MACE-MPA-0 (machine-learned potential) run on NbZrSi2O8 [I-4] finished: shear modulus (Hill average) = 99.19 GPa, Young's modulus (Hill average) = 258.6 GPa, elastic constant C11 = 397.1 GPa, elastic constant C12 = 162.5 GPa, elastic constant C13 = 145.4 GPa, elastic constant C33 = 299.3 GPa